Computed values

According to r2SCAN+rVV10, monoclinic Bi3ScS3Te3 in No. 6 has a formation energy of -0.76 eV per atom.